First-principles data

| compound | case | theory | remark | result |
|---|---|---|---|---|
| amorphous Al2O3 with 7.2 OH per 100 Å² of surface | reaction OH* + CF3C2H4SH → C3H4F3S* + H2O, A = 1.11 nm², P = 10 Pa | transition-state theory on HSE06-D3(BJ)//r²SCAN+rVV10 | not checked against measurements; one patch of a glass that a learned potential made; the slab has a lower form | k_B T² d ln k_des/dT for the gaseous product at 250 °C 0.73 eV; log10 of the rate coefficient for desorption of the gaseous product in s⁻¹ at 250 °C 8.6 |
| hydroxylated monoclinic ZrO2(-111), with 4.5 bridging OH per nm² | reaction OH* + EtOH → OEt* + H2O (EtOH = ethanol), 1.33 nm² cell, gas at 10 Pa | transition-state theory on rev-vdW-DF2//r²SCAN+rVV10 | not checked against measurements; an upper limit | k_B T² d ln k_des/dT for the gaseous product at 250 °C 1.09 eV; log10 of the rate coefficient for desorption of the gaseous product in s⁻¹ at 250 °C 6.4 |
| amorphous TiO2 with 4.1 OH per 100 Å² of surface | reaction O-H* + Ru(EtCp)(NC4H4) → O-Ru(EtCp)* + pyrrole (Ru(EtCp)(NC4H4) = (ethylcyclopentadienyl)(pyrrolyl)ruthenium), A = 1.46 nm², P = 10 Pa | transition-state theory on r²SCAN+rVV10 | not checked against measurements; one patch of a glass that a learned potential made; with estimated vibrations | k_B T² d ln k_des/dT for the gaseous product at 250 °C 0.89 eV; log10 of the frequency factor for desorption of the gaseous product in s⁻¹ at 250 °C 16.2; log10 of the rate coefficient for desorption of the gaseous product in s⁻¹ at 250 °C 7.6 |
| amorphous SiO2 with 4.1 OH per nm² | reaction O-H* + CoCp2 → O-Co(C5H5)* + CpH (CoCp2 = bis(cyclopentadienyl)cobalt) at a full inhibitor layer of bis(dimethylamino)dimethylsilane (bound by SiMe2(NMe2)2 + H* → SiC4H12N* + C2H7N; 2.1 per nm²), less one molecule per cell,, 1.45 nm² cell, gas at 10 Pa | transition-state theory on rev-vdW-DF2//r²SCAN+rVV10 | not checked against measurements; one patch of a glass that a learned potential made; the reference layer relaxed to a lower form; the slab has a lower form; with estimated vibrations | k_B T² d ln k_des/dT for the gaseous product at 250 °C 0.86 eV; log10 of the rate coefficient for desorption of the gaseous product in s⁻¹ at 250 °C 10.4 |
| amorphous Si3N4 with 4.3 NH2 and 4.3 NH per nm² | reaction C6H5S* + H* → PhSH at a full inhibitor layer of benzenethiol (bound by PhSH + NH2* → C6H5S* + NH3; 3.4 per nm²), 1.16 nm² cell | transition-state theory on optB88-vdW//r²SCAN+rVV10 | r2SCAN+rVV10 missed its lab check on layers' densities and losses; its edge-sharing tetrahedra may be unusually reactive; one patch of a glass that a learned potential made; the slab has a lower form; with estimated vibrations | k_B T² d ln k_des/dT for the gaseous product at 250 °C 0.90 eV; log10 of the rate coefficient for desorption of the gaseous product in s⁻¹ at 250 °C 8.1 |
| a-WO3 with 4.1 OH/nm² (W native oxide model) | reaction [C4H12NSi]H* + MoO2Cl2 → [C4H12NSi]MoO2Cl* + HCl at a full inhibitor layer of bis(dimethylamino)dimethylsilane (bound by SiMe2(NMe2)2 + 2 H* → SiC4H13N* + C2H7N; 2.0 per nm²), A = 1.46 nm², P = 10 Pa | transition-state theory on optB88-vdW//r²SCAN+rVV10 | not checked against measurements; a product has no bond to the surface, and might desorb; one patch of a glass that a learned potential made; other bonds change too; the reference layer relaxed to a lower form; with estimated vibrations | k_B T² d ln k_des/dT for the gaseous product at 400 °C 0.37 eV; log10 of the rate coefficient for desorption of the gaseous product in s⁻¹ at 400 °C 12.7 |
| GaN(0001) with 3/4 ML OH and 1/4 ML H2O on the top-layer Ga atoms | reaction OH* + BuSH → SBu* + H2O (BuSH = butanethiol), A = 1.05 nm², P = 10 Pa | transition-state theory on rev-vdW-DF2//r²SCAN+rVV10 | not checked against measurements; other bonds change too; the polar slab has an unscreened field; the slab has a lower form | k_B T² d ln k_des/dT for the gaseous product at 250 °C 0.43 eV; log10 of the rate coefficient for desorption of the gaseous product in s⁻¹ at 250 °C 12.5 |
| hydroxylated monoclinic HfO2(-111), with 2.3 terminal OH and 2.3 bridging OH per nm² | reaction O-H* + HfCl4 → O-HfCl3* + HCl, 1.31 nm² cell, gas at 10 Pa | transition-state theory on r²SCAN+rVV10 | not checked against measurements; with estimated vibrations | k_B T² d ln k_des/dT for the gaseous product at 250 °C 0.61 eV; log10 of the frequency factor for desorption of the gaseous product in s⁻¹ at 250 °C 16.4; log10 of the rate coefficient for desorption of the gaseous product in s⁻¹ at 250 °C 10.6 |
| amorphous Ta2O5 with 4.7 OH per 100 Å² of surface | reaction O-H* + Hf(NEtMe)4 → O-Hf(NEtMe)3* + HNEtMe (Hf(NEtMe)4 = tetrakis(ethylmethylamido)hafnium), A = 1.27 nm², P = 10 Pa | transition-state theory on ωB97M-V//r²SCAN+rVV10 | not checked against measurements; an upper limit; one patch of a glass that a learned potential made; the slab has a lower form | k_B T² d ln k_des/dT for the gaseous product at 250 °C 0.99 eV; log10 of the rate coefficient for desorption of the gaseous product in s⁻¹ at 250 °C 8.7 |
| wurtzite-structure (B4) CoO(0001) with 5.7 bridging OH per nm², standing in for the native oxide of cobalt | reaction OH* + BuSH → SBu* + H2O (BuSH = butanethiol), A = 1.40 nm², P = 10 Pa | transition-state theory on optB88-vdW//r²SCAN+rVV10 | not checked against measurements; this method nearly closes the oxide's gap | k_B T² d ln k_des/dT for the gaseous product at 250 °C 0.58 eV; log10 of the rate coefficient for desorption of the gaseous product in s⁻¹ at 250 °C 10.5 |
| 4H-SiC(0001), with one OH on each top Si atom | reaction O-H* + MoCl5 → O-MoCl4* + HCl, 0.98 nm² cell, gas at 10 Pa | transition-state theory on HSE06-D3(BJ)//r²SCAN+rVV10 | not checked against measurements; on the hexagonally stacked one of this polytype's two terraces | k_B T² d ln k_des/dT for the gaseous product at 250 °C 0.25 eV; log10 of the rate coefficient for desorption of the gaseous product in s⁻¹ at 250 °C 11.9 |
| clean TiN(100) surface | reaction [C6H6N]* + Ru(PhEt)(Et-chd) → [C6H6N]Ru(PhEt)* + Et-chd (Ru(PhEt)(Et-chd) = (1-ethyl-1,4-cyclohexadiene)(ethylbenzene)ruthenium) at a full inhibitor layer of aniline (bound by aniline → C6H6N* + ½ H2; 4.5 per nm²), less one molecule per cell,, A = 1.78 nm², P = 10 Pa | transition-state theory on rev-vdW-DF2//r²SCAN+rVV10 | not checked against measurements; with estimated vibrations | k_B T² d ln k_des/dT for the gaseous product at 250 °C 0.50 eV; log10 of the rate coefficient for desorption of the gaseous product in s⁻¹ at 250 °C 9.7 |